Calculated properties

Ba2WInO6 [Fm-3m, cubic] | PBEsol (remark: without LO-TO splitting) | highest phonon wavenumber at q = 0 (without LO–TO splitting) 799 1/cm
pyrochlore Bi2Sn2O7 [Fd-3m], +1% biaxial strain in the (110) plane | HSE06 | calculated density 8.449 g/cc | average nearest-neighbor distance ⟨dNN⟩ 2.129 Å | shortest bond length from Bi to its first coordination sphere 2.301 Å | d_max from Bi to its first coordination shell 2.620 Å | strain along the (110) plane normal -0.835 %
Mn3Fe3PdNi [Cmcm, orthorhombic], at 1.5 gigapascals | r²SCAN | density of states within about 0.4 eV of the Fermi energy 0.666 states/eV per atom | spin polarization ratio near the Fermi energy -59.66 % | maximum site-projected spin moment 3.573 μB
Ba2Au4InSi3 [P-4m2] | PET-OMat-S (machine-learned potential) | lowest optical phonon frequency at Γ (imaginary shown as negative) 37.60 1/cm